DFT results

Crystal; Symmetry; System; Functional; Remark; Result
strontium orthostannate; Cmce; Ta(Sn) defect, substitution level 1/4; AM05; doubtful: it includes the strain energy of another functional's geometry; energy of substitution -2.6 eV
ZrNb4Mn5; P4/mmm; -; MACE-MPA-0 (machine-learned potential); -; "modulus of rigidity (Hill average) 73.71 GPa; Hill-averaged Young's modulus 197.2 GPa; stiffness matrix element C11 358.9 GPa; stiffness matrix element C12 129.3 GPa; stiffness matrix element C13 132.3 GPa; stiffness matrix element C33 321.0 GPa"
TaVMn2Ir2Al2; P-4m2; neutral Mn(V) defect, 32-atom supercell, referenced to the pure elements; PET-OMat-S (machine-learned potential); -; defect formation enthalpy ΔHf 0.6 eV
Sc3Ni2In4 intermetallic; P-6; neutral V(Ni) defect (9-fold site), 27-atom supercell, referenced to the pure elements; BEEF-vdW; doubtful: it includes the strain energy of another functional's geometry; defect formation enthalpy ΔHf 1.6 eV
Be2Zn3SSe4; I-4m2; (1 0 0) slab, d_slab = 7.6 Å; HISS; -; calculated band gap Eg 3.6 eV
Ti6Ta2Mo intermetallic; P-3; -; DFT (PBEsol); -; D(E) averaged from about 0.4 eV below to about 0.4 eV above EF 1.214 states/eV per atom
Fe2Pt9Ag intermetallic; P4/mmm; neutral V(Pt) defect (site 1 of 4), 48-atom supercell, referenced to the pure elements; DFT (PBEsol); -; defect formation enthalpy ΔHf 1.2 eV
BaCuAs (barium copper arsenide); P213; -; hybrid DFT (HSE06); -; "calculated lowest direct bandgap 1.767 eV; hole effective mass (harmonic mean over directions) 0.748 m₀"
PuBr3; Cmcm; sheet, 2 layers; LDA+U; -; net spin moment 1.3 Bohr magnetons per atom
Li2BeGeSe4; I-4; -; DFT (PBEsol); -; average volume per atom 21 Å^3/atom
Ga5AlN3As3; P31m; -; hybrid DFT (HSE06); doubtful: it includes the strain energy of another functional's geometry; heat of formation -0.2 eV atom⁻¹
TiMo3S2Te6; Pm; V substituting for Mo (next to 2 S and 4 Te), 1 in 6; r2SCAN+rVV10; -; D(E) averaged from about 0.4 eV below to about 0.4 eV above EF 0.486 states/eV per atom
MgYAu2 intermetallic; P63/mmc; -; SCAN+rVV10; -; D(E) averaged from about 0.4 eV below to about 0.4 eV above EF 0.492 states/eV per atom
Y3Pt2Ga4 intermetallic; C2/m; (1 1 0) slab, d_slab = 7.9 Å; DFT (PBEsol); -; D(E) averaged from about 0.2 eV below to about 0.2 eV above EF 0.652 states/eV per atom
MgAg2SiS4; I-42m; (1 0 0) slab, d_slab = 11.0 Å; HSEsol; -; CBM depth below vacuum 4.4 eV
Sb3AsS6; P21/m; -; rVV10; -; average interlayer spacing 11.21 angstrom